DFT results

1. Ti$_4$Au$_4$C$_3$ [P$\bar{6}$m2]: r2SCAN formation energy from the elements -0.66 eV atom⁻¹